First-principles data

According to r2SCAN+rVV10, an ordinary Si–O bond near the interface between the SiO2 film and the GaN(1-100) surface (1.3 Å into the amorphous SiO2 from interface 1, total charge 0, reaction: Si-O + HF → Si-F + H-O) (remark: one path at one site in one model; not checked against measurements) has a forward barrier of 1.64 eV, a reverse barrier of 0.76 eV and a reaction energy (final less initial state) of 0.88 eV.
At the HISS level, a Si dangling bond backed by two O and one Si near the SiO2/Si(111) interface (1.4 Å into the amorphous SiO2 from interface 1, total charge 0, reaction: Si-H + HF → Si-F + H2) (remark: one path at one site in one model; an end point may not be fully relaxed; not checked against measurements) shows a forward barrier of 1.16 eV.
At the hybrid DFT (HSE06) level, a Ga dangling bond with two As and one O back-bond near the Al2O3/cation-terminated In0.5Ga0.5As(001) interface (0.5 Å into the In0.5Ga0.5As from interface 2, the lower cation-terminated (001) face of In0.5Ga0.5As against Al2O3, total charge 0, reaction: Ga-Cl + H2O → Ga-OH + HCl) (remark: one path at one site in one model; not checked against measurements) shows a forward barrier of 1.70 eV, a reverse barrier of 0.11 eV and a reaction energy (final less initial state) of 1.59 eV.
According to hybrid DFT (HSE06), a Ge dangling bond (backed by three O) near the interface of GeO2 on Ge(110) (2.0 Å into the amorphous GeO2 from interface 2, total charge 0, reaction: Ge• + H2 → Ge-H + H) (remark: one path at one site in one model; not checked against measurements) has a forward barrier of 1.17 eV, a reverse barrier of 0.06 eV and a reaction energy (final less initial state) of 1.11 eV.